Computed values

## Mo2GaC(10-10) (P6_3/mmc) deposited on ZnSnAs2(101) (I-42d)
r2SCAN+rVV10 results
remark: this method failed a lab check: work of separation
work of separation (WoS): 1.25 J/m2

## WSi2(001) (I4/mmm) deposited on ZrN(100) (Fm-3m)
r2SCAN+rVV10 results
work of separation (WoS): 3.15 J/m2
shortest nearest-neighbor distance across the interface: 1.83 Å
junction contact potential: 2.38 eV

## Nd(0001) (P6_3/mmc) deposited on Th(111) (Fm-3m), fit 2
r2SCAN+rVV10 results
work of separation (WoS): 2.35 J/m2
shortest nearest-neighbor distance across the interface: 3.58 Å
junction contact potential: -0.286 eV

## P-4m2 CdZnTe2(100) [zincblende (110)] on P-31m SrSb2O6(10-11)
r2SCAN+rVV10 results
work of separation (WoS): 0.457 J/m2
shortest nearest-neighbor distance across the interface: 1.89 Å
dipole-induced potential shift at the interface: -0.672 eV

## Im-3m V(100) on Pm-3m NbO(100)
r2SCAN+rVV10 results
work of separation (WoS): 5.86 J/m2
shortest nearest-neighbor distance across the interface: 2.08 Å
junction contact potential: 0.451 eV

## As2Te3(001) (C2/m) deposited on CaMg2As2(0001) (P-3m1)
r2SCAN+rVV10 results
work of separation (WoS): 0.515 J/m2
shortest nearest-neighbor distance across the interface: 2.58 Å
dipole-induced potential shift at the interface: 0.659 eV

## I4/mmm Pa(110) on Im-3m Cs(111)
r2SCAN+rVV10 results
work of separation (WoS): 0.637 J/m2
shortest nearest-neighbor distance across the interface: 3.91 Å
junction contact potential: 1.57 eV

## ZrSi2(021) (Cmcm) deposited on BaTiF6(11-20) (R-3m), fit 3
r2SCAN+rVV10 results
remark: this method failed a lab check: work of separation
work of separation (WoS): 0.243 J/m2

## ThSe(100) (Fm-3m) deposited on KNbO3(100) (Amm2)
r2SCAN+rVV10 results
remark: this method failed a lab check: work of separation
work of separation (WoS): 0.654 J/m2

## P42/mcm AgTaF6(001) on P63mc GaN(10-10)
r2SCAN+rVV10 results
work of separation (WoS): 0.926 J/m2
shortest nearest-neighbor distance across the interface: 2.13 Å
dipole-induced potential shift at the interface: -0.660 eV

## P-3m1 La2O3(0001) on F-43m CdTe(100)
r2SCAN+rVV10 results
work of separation (WoS): 0.447 J/m2
shortest nearest-neighbor distance across the interface: 2.27 Å
dipole-induced potential shift at the interface: -0.889 eV

## P21/c LaTaO4(001) on I-42d ZnSnP2(110), fit 2
r2SCAN+rVV10 results
work of separation (WoS): 0.893 J/m2
shortest nearest-neighbor distance across the interface: 2.02 Å
dipole-induced potential shift at the interface: -1.70 eV

## In(101) on an In2O3(01−12) (corundum type) substrate
r2SCAN+rVV10 results
remark: this method failed a lab check: a work of adhesion's change between two substrates
interfacial cleavage energy: 1.24 J/m2
work of adhesion (limited to the metal's work of cohesion): 1.03 J/m2
Young–Dupré contact angle: 0 degrees

## Zr5Si3(10-10) (P6_3/mcm) deposited on MoO3(100) (Pnma)
r2SCAN+rVV10 results
remark: this method failed a lab check: work of separation
work of separation (WoS): 3.76 J/m2

## Ca3PN(100) (Pm-3m) deposited on GaBO3(10-11) (R-3c)
r2SCAN+rVV10 results
work of separation (WoS): 1.93 J/m2
shortest nearest-neighbor distance across the interface: 2.02 Å
dipole-induced potential shift at the interface: -1.96 eV

## Pm-3m KZnF3(100) on Pm-3m KMgF3(100)
r2SCAN+rVV10 results
work of separation (WoS): 1.38 J/m2
shortest nearest-neighbor distance across the interface: 1.98 Å
dipole-induced potential shift at the interface: -1.05 eV

## Pd2Si(0001) (P-62m) deposited on In(101) (I4/mmm)
r2SCAN+rVV10 results
work of separation (WoS): 2.03 J/m2
shortest nearest-neighbor distance across the interface: 2.67 Å
junction contact potential: 0.689 eV

## P42/nmc Zn3P2(001) on Pm-3m BaSnO3(100)
r2SCAN+rVV10 results
work of separation (WoS): 0.971 J/m2
shortest nearest-neighbor distance across the interface: 2.05 Å
dipole-induced potential shift at the interface: -0.788 eV

## Co2FeSi(100) (Fm-3m) deposited on WC(10-10) (P-6m2)
r2SCAN+rVV10 results
work of separation (WoS): 5.81 J/m2
shortest nearest-neighbor distance across the interface: 2.04 Å
junction contact potential: -1.23 eV

## P63/mmc YCuO2(11-20) on C2/m Al2O3(100)
r2SCAN+rVV10 results
work of separation (WoS): 1.02 J/m2
shortest nearest-neighbor distance across the interface: 1.93 Å
dipole-induced potential shift at the interface: -1.24 eV

## I4/mmm In(101) on Fm-3m NdS(100)
r2SCAN+rVV10 results
work of separation (WoS): 1.04 J/m2
shortest nearest-neighbor distance across the interface: 3.30 Å
junction contact potential: 1.57 eV

## F-43m CdTe(110) on Fm-3m Na2O(110), fit 2
r2SCAN+rVV10 results
work of separation (WoS): 0.544 J/m2
shortest nearest-neighbor distance across the interface: 2.15 Å
dipole-induced potential shift at the interface: 1.61 eV

## TiSi2(010) (Cmcm) deposited on Ge2As2Te5(0001) (P-3m1)
r2SCAN+rVV10 results
remark: this method failed a lab check: work of separation
work of separation (WoS): 1.42 J/m2

## ZnO(11-20) (P6_3mc) deposited on CuGaS2(101) (I-42d)
r2SCAN+rVV10 results
work of separation (WoS): 0.868 J/m2
shortest nearest-neighbor distance across the interface: 1.92 Å
dipole-induced potential shift at the interface: -0.526 eV